Simulation summary

bare Mo(110), C atom (in C2H5; bonded to 3 H and C, and to Mo of the surface) of the adsorbed product of the step ZnEt2 → ZnEt* + Et*, coverage 0.89 per nm²; r2SCAN ΔSCF on r2SCAN+rVV10 geometries (remark: its lab check passed, but had no case like this; the product may have lower forms); C 1s core-level binding energy relative to EF (calibrated against one experimental peak): 284.97 eV
initially bare TiN(100), after adsorbing 2.8 F per nm², 0.71 nm² cell; RPBE//r2SCAN+rVV10; vacuum level relative to the Fermi level: 4.26 eV; ΔWF vs. unmodified surface: 1.63 eV
gaseous PMe2(SMe)⁻, doublet, anion of: (methanethiolato)dimethylphosphine; ωB97X-D3(BJ) (remark: the ion is at best metastable); zero-point energy EZP: 3.056 eV
solid Au(CNtBu)(CF3) (CF3 has SMILES F[C-](F)F), molecular solid with P21/c symmetry, 8-formula-unit primitive cell, idealized ordered version of a disordered crystal; rev-vdW-DF2 (remark: this method missed its lab check on differences between like compounds; the crystal's structure is less sure, from a coarse mesh; this functional's sublimation energies depend on the pseudopotentials); electronic sublimation energy (no vibrational corrections): 107.7 kJ/mol; sublimation enthalpy at 298 K from the static energy with a −2RT correction: 102.8 kJ/mol; cohesive energy of the crystal relative to unrelaxed molecules: 110.1 kJ/mol; ΔE_relax (isolated molecule, crystal geometry → optimized geometry): -2.4 kJ/mol
gaseous HfCpCl2⁻, singlet, anion of: dichloro(cyclopentadienyl)hafnium; ωB97X-D3(BJ) (remark: a ground state's spin is unsure); Hirshfeld charge of the hafnium atom: 0.18 e; net Hirshfeld charge on the C₅H₅ ligand: -0.49 e; Hirshfeld charge q(Cl) per atom: -0.34 e
aqueous cleavage of the Si-C bond of Si(OH)3-CH2OH (a cluster model of a low-k film, as made or after a plasma) by water, +3 explicit H2O, pure H2O, associative; PBE0-D3(BJ)/SMD//B3LYP-D4 (remark: this method missed its lab check); Gibbs free energy of the reactant complex relative to the separated reactants at 25 °C: 7.1 kJ/mol; Gibbs free energy of the intermediate (adduct) relative to the separated reactants at 25 °C: 79.0 kJ/mol; ΔG of TS2 vs. separated reactants (Si–C cleavage + H transfer, 25 °C): 169.9 kJ/mol; Gibbs energy ΔG of the post-reactive complex relative to the reactants at infinite separation (25 °C): -104.1 kJ/mol
amorphous oxide with a metal composition of In:Ga:Zn = 3:1:1, O atom (neighbours In at 2.12 Å (which has 6 O), In at 2.14 Å (6 O), In at 2.18 Å (5 O), In at 2.28 Å (4 O); 3.66 Å from the defect) at an O vacancy (charge 0; the missing O was bonded to 3 In; nearest metals In at 1.7 Å, In at 2.0 Å, In at 2.6 Å, Zn at 3.3 Å and In at 3.6 Å); r2SCAN with a full core hole (remark: such values missed their lab check; a learned potential made the glass); E_onset(with defect) − E_onset(without defect) for the same atom's O K-edge absorption: -0.08 eV; O K-edge XANES centroid shift (same atom, with defect minus without): 0.01 eV
hcp Pb [P63/mmc, hexagonal], r2SCAN-relaxed structure; DFT (PBEsol); resistivity–mean free path product for transport along a, constant-λ approximation: 8.98 ×10⁻¹⁶ Ω m²; ρ₀λ product along c (constant mean free path approximation): 7.92 ×10⁻¹⁶ Ω m²; resistivity-mean free path product ρλ in the constant-λ approximation (from the orientationally averaged conductivity): 8.60 ×10⁻¹⁶ Ω m²